## AlPt2MgSr (I-4m2, #119), keeping the CaMgPt2Al lattice
DFT (PBEsol) results
remark: without LO-TO splitting
highest-frequency Γ mode without LO–TO splitting: 343 1/cm